* MnP-type PdSi(010) with 14.6 O atoms per nm², deposited at random and annealed, mean of 2 samples, 137 Å² surface cell: PBEsol + Boltzmann transport (remark: the same calculation in r2SCAN missed its lab check on pure metals) diffuse scattering fraction 1 - p (0 for specular scattering) 0.837, surface-scattering contribution to the resistivity–thickness product per surface, thick-film limit, averaged over current directions 19.59 μΩ cm nm, (ρ_film − ρ0)·t/2 for a thick film with two identical surfaces, j ∥ [100] 13.73 μΩ cm nm, (ρ_film − ρ0)·t/2 for a thick film with two identical surfaces, j ∥ [001] 25.51 μΩ cm nm
* CsCl-type IrAl(110) with an ordered adlayer of one H atom per primitive surface cell, p(1×1) cell: PBEsol + Boltzmann transport (remark: the same calculation in r2SCAN missed its lab check on pure metals; the layer's order was imposed; the layer has no moiré or disorder to scatter from) diffuse scattering fraction 1 - p (0 for specular scattering) 0.257, surface-scattering contribution to the resistivity–thickness product per surface, thick-film limit, averaged over current directions 10.50 μΩ cm nm, (ρ_film − ρ0)·t/2 for a thick film with two identical surfaces, j ∥ [001] 2.01 μΩ cm nm, (ρ_film − ρ0)·t/2 for a thick film with two identical surfaces, j ∥ [11̄0] 19.29 μΩ cm nm
* N adsorbed on Al-terminated NiAl(100) (CsCl structure, one adatom per cell), A = 131 Å² per surface cell: PBEsol + Boltzmann transport (remark: the same calculation in r2SCAN missed its lab check on pure metals) diffuse scattering fraction 1 - p (0 for specular scattering) 0.384, resistivity increase due to surface scattering times film thickness, per surface, for thick films 4.40 μΩ cm nm, diffuse scattering cross-section per defect, σ_diff 47.3 Å², resistivity-thickness product increment from surface defects, per unit areal density (1 nm⁻²), referenced to the clean surface 5.42 μΩ cm nm
* S adatom on fcc Rh(100), one per surface cell, A = 116 Å² per surface cell: PBEsol + Boltzmann transport (remark: the same calculation in r2SCAN missed its lab check) diffuse scattering fraction 1 - p (0 for specular scattering) 0.559, resistivity increase due to surface scattering times film thickness, per surface, for thick films 3.75 μΩ cm nm, diffuse scattering cross-section per defect, σ_diff 20.6 Å², resistivity-thickness product increment from surface defects, per unit areal density (1 nm⁻²), referenced to the clean surface 1.38 μΩ cm nm
* smooth, clean C49-TiSi₂(110) surface, Si-terminated, termination with the outermost layer 0.50 Å above the (Ti) layer beneath it, primitive surface unit cell: LAK + Boltzmann transport (remark: the same calculation in r2SCAN missed its lab check on pure metals; a lower electronic state was found but not used) diffuse scattering fraction 1 - p (0 for specular scattering) 0.915, surface-scattering contribution to the resistivity–thickness product per surface, thick-film limit, averaged over current directions 52.79 μΩ cm nm, (ρ_film − ρ0)·t/2 for a thick film with two identical surfaces, j ∥ [001] 25.08 μΩ cm nm, (ρ_film − ρ0)·t/2 for a thick film with two identical surfaces, j ∥ [11̄0] 80.49 μΩ cm nm, surface diffuseness 1 − p of the unrelaxed structure (0 = fully specular) 0.911, surface-scattering contribution to the resistivity–thickness product per surface, thick-film limit, for fully diffuse scattering (p = 0) 57.72 μΩ cm nm
* fcc Ir(111) with one adsorbed Ru atom per cell, 102 Å² surface cell: r2SCAN + Boltzmann transport (remark: this method missed its lab check) diffuse scattering fraction 1 - p (0 for specular scattering) 0.756, resistivity increase due to surface scattering times film thickness, per surface, for thick films 4.43 μΩ cm nm, diffuse scattering cross-section per defect, σ_diff 25.7 Å², resistivity-thickness product increment from surface defects, per unit areal density (1 nm⁻²), referenced to the clean surface 1.51 μΩ cm nm
* hcp Ru(10-10) with an ordered adlayer of one O atom per primitive surface cell, cut with its top layer 0.78 Å above the next, primitive surface cell: r2SCAN + Boltzmann transport (remark: this method missed its lab check; the layer's order was imposed; the layer has no moiré or disorder to scatter from) diffuse scattering fraction 1 - p (0 for specular scattering) 0.462, surface-scattering contribution to the resistivity–thickness product per surface, thick-film limit, averaged over current directions 3.12 μΩ cm nm, (ρ_film − ρ0)·t/2 for a thick film with two identical surfaces, j ∥ [12̄10] 3.54 μΩ cm nm, (ρ_film − ρ0)·t/2 for a thick film with two identical surfaces, j ∥ [0001] 2.70 μΩ cm nm
* Si-terminated MnP-type NiSi(001) roughened by 0.5 monolayer of its own atoms on random lattice sites, mean of 2 samples, cut with its top layer 0.59 Å above the next (Ni) layer, 103 Å² surface cell: r2SCAN + Boltzmann transport (remark: this method missed its lab check on pure metals; the bare face reconstructs in this cell) diffuse scattering fraction 1 - p (0 for specular scattering) 0.637, surface-scattering contribution to the resistivity–thickness product per surface, thick-film limit, averaged over current directions 11.26 μΩ cm nm, (ρ_film − ρ0)·t/2 for a thick film with two identical surfaces, j ∥ [010] 15.98 μΩ cm nm, (ρ_film − ρ0)·t/2 for a thick film with two identical surfaces, j ∥ [100] 6.59 μΩ cm nm
* bcc Mo(110) roughened by a compact island of about half a monolayer of its own atoms, 112 Å² surface cell: r2SCAN + Boltzmann transport (remark: this method missed its lab check) diffuse scattering fraction 1 - p (0 for specular scattering) 0.771, surface-scattering contribution to the resistivity–thickness product per surface, thick-film limit, averaged over current directions 8.12 μΩ cm nm, (ρ_film − ρ0)·t/2 for a thick film with two identical surfaces, j ∥ [001] 9.56 μΩ cm nm, (ρ_film − ρ0)·t/2 for a thick film with two identical surfaces, j ∥ [11̄0] 6.68 μΩ cm nm
* Mo-terminated A15 Mo3Al(110) with a flat, clean surface, cut with its top layer 0.87 Å above the next (Mo) layer, termination variant 1, primitive surface cell: LAK + Boltzmann transport (remark: the same calculation in r2SCAN missed its lab check on pure metals) diffuse scattering fraction 1 - p (0 for specular scattering) 0.225, surface-scattering contribution to the resistivity–thickness product per surface, thick-film limit, averaged over current directions 5.03 μΩ cm nm, (ρ_film − ρ0)·t/2 for a thick film with two identical surfaces, j ∥ [001] 4.30 μΩ cm nm, (ρ_film − ρ0)·t/2 for a thick film with two identical surfaces, j ∥ [11̄0] 5.77 μΩ cm nm, surface diffuseness 1 − p of the unrelaxed structure (0 = fully specular) 0.216, surface-scattering contribution to the resistivity–thickness product per surface, thick-film limit, for fully diffuse scattering (p = 0) 22.39 μΩ cm nm
* atomic carbon adsorbed on L12-structured Al₃Li(111) at one atom per cell, A = 111 Å² per surface cell: PBEsol + Boltzmann transport (remark: the same calculation in r2SCAN missed its lab check on pure metals) diffuse scattering fraction 1 - p (0 for specular scattering) 0.785, resistivity increase due to surface scattering times film thickness, per surface, for thick films 11.11 μΩ cm nm, diffuse scattering cross-section per defect, σ_diff 11.1 Å², resistivity-thickness product increment from surface defects, per unit areal density (1 nm⁻²), referenced to the clean surface 1.56 μΩ cm nm
* S/W(110) (bcc) with one S adatom per cell, A = 114 Å² per surface cell: r2SCAN + Boltzmann transport (remark: this method missed its lab check) diffuse scattering fraction 1 - p (0 for specular scattering) 0.184, surface-scattering contribution to the resistivity–thickness product per surface, thick-film limit, averaged over current directions 2.67 μΩ cm nm, (ρ_film − ρ0)·t/2 for a thick film with two identical surfaces, j ∥ [001] 3.01 μΩ cm nm, (ρ_film − ρ0)·t/2 for a thick film with two identical surfaces, j ∥ [11̄0] 2.33 μΩ cm nm, diffuse scattering cross-section per defect, σ_diff 16.3 Å², resistivity-thickness product increment from surface defects, per unit areal density (1 nm⁻²), referenced to the clean surface 2.37 μΩ cm nm
* CsCl-structured RhAl(110) dosed with 8.0 F atoms per nm² at random positions and annealed, averaged over 2 independent structures, in-plane cell area 100 Å²: LAK + Boltzmann transport (remark: the same calculation in r2SCAN missed its lab check on pure metals; a wider cell would probably scatter more) diffuse scattering fraction 1 - p (0 for specular scattering) 0.381, surface-scattering contribution to the resistivity–thickness product per surface, thick-film limit, averaged over current directions 11.17 μΩ cm nm, (ρ_film − ρ0)·t/2 for a thick film with two identical surfaces, j ∥ [001] 13.24 μΩ cm nm, (ρ_film − ρ0)·t/2 for a thick film with two identical surfaces, j ∥ [11̄0] 9.22 μΩ cm nm
* Al-terminated θ-CuAl2(100) roughened by 0.5 monolayer of its own atoms on random lattice sites, slab cut with its surface layer 1.09 Å above the adjacent (Al) layer, cell cross section 115 Å², mean of 2 samples: r2SCAN + Boltzmann transport (remark: this method missed its lab check on pure metals; the bare face reconstructs in this cell) diffuse scattering fraction 1 - p (0 for specular scattering) 0.766, surface-scattering contribution to the resistivity–thickness product per surface, thick-film limit, averaged over current directions 11.17 μΩ cm nm, (ρ_film − ρ0)·t/2 for a thick film with two identical surfaces, j ∥ [001] 10.00 μΩ cm nm, (ρ_film − ρ0)·t/2 for a thick film with two identical surfaces, j ∥ [010] 12.34 μΩ cm nm
* RhAl(110) (CsCl structure) capped with a thin layer of melt-quenched Ta, layer areal density 26 atoms/nm², average of 2 samples, 100 Å² in-plane cell: r2SCAN + Boltzmann transport (remark: this method missed its lab check on pure metals; a learned potential made the layer; so thin a layer can crystallize, which makes the result depend on the cell; the samples are probably one ordered structure; a wider cell would probably scatter more) diffuse scattering fraction 1 - p (0 for specular scattering) 0.452, surface-scattering contribution to the resistivity–thickness product per surface, thick-film limit, averaged over current directions 12.79 μΩ cm nm, (ρ_film − ρ0)·t/2 for a thick film with two identical surfaces, j ∥ [001] 14.70 μΩ cm nm, (ρ_film − ρ0)·t/2 for a thick film with two identical surfaces, j ∥ [11̄0] 10.94 μΩ cm nm
* Mo/Si-terminated A15 Mo3Si(100) with one adsorbed H atom per cell, 95 Å² surface cell: r2SCAN + Boltzmann transport (remark: this method missed its lab check on pure metals) diffuse scattering fraction 1 - p (0 for specular scattering) 0.302, surface-scattering contribution to the resistivity–thickness product per surface, thick-film limit, averaged over current directions 6.02 μΩ cm nm, product of film thickness and extra resistivity from each surface of a thick film, along the less resistive of two surface axes at right angles 5.95 μΩ cm nm, resistivity increase times film thickness per surface in the thick-film limit, for current along the more resistive of two perpendicular surface axes 6.08 μΩ cm nm, diffuse scattering cross-section per defect, σ_diff 18.5 Å², resistivity-thickness product increment from surface defects, per unit areal density (1 nm⁻²), referenced to the clean surface 3.69 μΩ cm nm
* Si-terminated fluorite NiSi2(111) under a thin melt-quenched TaN layer, overlayer of 44 atoms/nm², averaged over 2 samples, substrate cut with its top layer 0.78 Å above the next (Ni) layer, surface cell area 151 Å²: PBEsol + Boltzmann transport (remark: the same calculation in r2SCAN missed its lab check on pure metals; a learned potential made the layer) diffuse scattering fraction 1 - p (0 for specular scattering) 0.810, resistivity increase due to surface scattering times film thickness, per surface, for thick films 22.94 μΩ cm nm
* fluorite CoSi2(110) under a thin melt-quenched Al2O3 layer, layer areal density 50 atoms/nm², average of 2 samples, 120 Å² in-plane cell: r2SCAN + Boltzmann transport (remark: this method missed its lab check on pure metals; a learned potential made the layer; the bare face reconstructs in this cell) diffuse scattering fraction 1 - p (0 for specular scattering) 0.788, surface-scattering contribution to the resistivity–thickness product per surface, thick-film limit, averaged over current directions 13.67 μΩ cm nm, (ρ_film − ρ0)·t/2 for a thick film with two identical surfaces, j ∥ [11̄0] 14.39 μΩ cm nm, (ρ_film − ρ0)·t/2 for a thick film with two identical surfaces, j ∥ [001] 12.97 μΩ cm nm
* Co/Si-terminated B20 CoSi(100) with a flat, clean surface, cut with its top layer 1.32 Å above the next (Co/Si) layer, primitive surface cell: PBEsol + Boltzmann transport (remark: the same calculation in r2SCAN missed its lab check on pure metals; leaves out conduction by topological surface states) diffuse scattering fraction 1 - p (0 for specular scattering) 0.185, surface-scattering contribution to the resistivity–thickness product per surface, thick-film limit, averaged over current directions 32.92 μΩ cm nm, product of film thickness and extra resistivity from each surface of a thick film, along the less resistive of two surface axes at right angles 32.37 μΩ cm nm, resistivity increase times film thickness per surface in the thick-film limit, for current along the more resistive of two perpendicular surface axes 33.47 μΩ cm nm, surface diffuseness 1 − p of the unrelaxed structure (0 = fully specular) 0.183, surface-scattering contribution to the resistivity–thickness product per surface, thick-film limit, for fully diffuse scattering (p = 0) 178.37 μΩ cm nm
* Si-terminated CsCl-type RuSi(100) with a flat, clean surface, primitive surface cell: r2SCAN + Boltzmann transport (remark: this method missed its lab check on pure metals) diffuse scattering fraction 1 - p (0 for specular scattering) 0.622, resistivity increase due to surface scattering times film thickness, per surface, for thick films 20.61 μΩ cm nm, surface diffuseness 1 − p of the unrelaxed structure (0 = fully specular) 0.762, surface-scattering contribution to the resistivity–thickness product per surface, thick-film limit, for fully diffuse scattering (p = 0) 33.11 μΩ cm nm
* C adatom on fcc Al(100), one per surface cell, A = 128 Å² per surface cell: r2SCAN + Boltzmann transport (remark: this method missed its lab check) diffuse scattering fraction 1 - p (0 for specular scattering) 0.378, resistivity increase due to surface scattering times film thickness, per surface, for thick films 4.27 μΩ cm nm, diffuse scattering cross-section per defect, σ_diff 38.8 Å², resistivity-thickness product increment from surface defects, per unit areal density (1 nm⁻²), referenced to the clean surface 4.39 μΩ cm nm
* H adatom on fcc Cu(111), one per surface cell, A = 89 Å² per surface cell: LAK + Boltzmann transport (remark: the same calculation in r2SCAN missed its lab check) diffuse scattering fraction 1 - p (0 for specular scattering) 0.379, resistivity increase due to surface scattering times film thickness, per surface, for thick films 4.45 μΩ cm nm, diffuse scattering cross-section per defect, σ_diff 15.6 Å², resistivity-thickness product increment from surface defects, per unit areal density (1 nm⁻²), referenced to the clean surface 1.83 μΩ cm nm
* D022 Al3Hf(112) with one adsorbed N atom per cell, A = 116 Å² per surface cell: LAK + Boltzmann transport (remark: the same calculation in r2SCAN missed its lab check on pure metals) diffuse scattering fraction 1 - p (0 for specular scattering) 0.907, surface-scattering contribution to the resistivity–thickness product per surface, thick-film limit, averaged over current directions 23.99 μΩ cm nm, (ρ_film − ρ0)·t/2 for a thick film with two identical surfaces, j ∥ [111̄] 29.60 μΩ cm nm, (ρ_film − ρ0)·t/2 for a thick film with two identical surfaces, j ∥ [11̄0] 18.39 μΩ cm nm, diffuse scattering cross-section per defect, σ_diff 22.1 Å², resistivity-thickness product increment from surface defects, per unit areal density (1 nm⁻²), referenced to the clean surface 5.83 μΩ cm nm
* Os₂Al₃-type Ru₂Al₃ with its (110) face coated by a thin layer of melt-quenched TiN, layer areal density 44 atoms/nm², average of 2 samples, 155 Å² in-plane cell: PBEsol + Boltzmann transport (remark: the same calculation in r2SCAN missed its lab check on pure metals; a learned potential made the layer; so thin a layer can crystallize, which makes the result depend on the cell) diffuse scattering fraction 1 - p (0 for specular scattering) 0.804, surface-scattering contribution to the resistivity–thickness product per surface, thick-film limit, averaged over current directions 39.80 μΩ cm nm, (ρ_film − ρ0)·t/2 for a thick film with two identical surfaces, j ∥ [11̄0] 25.18 μΩ cm nm, (ρ_film − ρ0)·t/2 for a thick film with two identical surfaces, j ∥ [001] 54.42 μΩ cm nm